DFT results

We ran PBEsol on a (100) film of BaPtAuBi2 (thickness t ≈ 10 Å (ordered-cell indices)) and found that its D(E) averaged from about 0.2 eV below to about 0.2 eV above EF is 0.495 states/eV per atom.
We ran mBEEF on a neutral Al-site vacancy (V_{Al}) (site 5 of 5) in In3Al5N7P [P3m1] (simulation box of 48 atoms) and found that its D(E) averaged from about 0.4 eV below to about 0.4 eV above EF is 0.086 states/eV per atom.
We ran HSE06 on the (0 1 0) facet of Y7Pd2Se2 [Imm2] (t_film = 15.2 Å) and found that its computed band-gap energy is 0.0 eV.
When a sheet of Co2TeO3Cl2 [P21/m] (layer number N = 1) is calculated with r2SCAN+rVV10, the energy of cleavage is 0.8 J/m².
We ran PBEsol on a (100) film of FePd2Cu (thickness ≈ 8 Å, indexed as {110} in the underlying tetragonal cell, Zn substituted for the outermost Cu) and found that its D(E) averaged from about 0.2 eV below to about 0.2 eV above EF is 0.775 states/eV per atom, its spin polarization around the Fermi energy is -65.34 % and its maximum local spin moment is 3.280 μB.
We ran optPBE-vdW on a neutral F interstitial in SnTe [P-3m1] (36-atom cell) and found that its D(E) averaged from about 0.4 eV below to about 0.4 eV above EF is 0.186 states/eV per atom.
When a neutral Y-on-Bi antisite (Y_{Bi}) in K2YBiS4 [P2/m] (32-atom supercell, elemental reference states) is calculated with r2SCAN+D3(BJ)-ATM, the formation energy E_f is -5.1 eV.
When a Na dopant on an Al site (Na_{Al}) in wurtzite AlN [P63mc] (1 out of 24) is calculated with r2SCAN+D3(BJ)-ATM, the substitution energy is 7.6 eV.
We ran r2SCAN on Ag substituting for Hg in HgZn2S2Se [P3m1] (1 in 4) and found that its a is 3.960 Å, its lattice parameter c is 9.890 Å, its avg. dopant–NN distance (4 neighbors) is 2.483 Å and its relative change in volume per atom is -1.248 %.
We ran rVV10 on a Bi dopant on a Te site (Bi_{Te}) in Hf4S7Te [Pm] (1 out of 4) and found that its D(E) averaged from about 0.4 eV below to about 0.4 eV above EF is 0.208 states/eV per atom.
We ran PBEsol on the (010) surface of TiAl [Pmma] (17.4 Å film) and found that its D(E) averaged from about 0.2 eV below to about 0.2 eV above EF is 1.075 states/eV per atom.
We ran PBEsol on Mo substituting for Fe in HfFeAl5 [P4/mmm] (1 in 4) and found that its D(E) averaged from about 0.4 eV below to about 0.4 eV above EF is 0.450 states/eV per atom.
We ran BEEF-vdW on Ga substituting for Al in TiTaAl2 [P4/mmm] (1 in 16) and found that its substitution energy is 0.1 eV.
We ran r2SCAN on an As dopant on a Sn site (As_{Sn}) (site 2 of 2) in Cu5AuSn2 [Amm2] (with 25% arsenic) and found that its a is 4.291 Å, its lattice parameter b is 5.694 Å, its avg. dopant–NN distance (12 neighbors) is 2.766 Å and its relative change in volume per atom is -1.768 %.
When a Sn dopant on a Si site (Sn_{Si}) in Pt3Si [Pnma] (1 out of 8) is calculated with SevenNet-0 (machine-learned potential) (remark: doubtful: it relaxed to a cell whose proportions differ from the given one's by over 8%), the substitution energy is 1.1 eV.
When neutral C in an interstitial position (C_{i}) in CoAl4 [I4/mmm] (simulation box of 25 atoms) is calculated with AM05, the D(E) averaged from about 0.4 eV below to about 0.4 eV above EF is 0.415 states/eV per atom.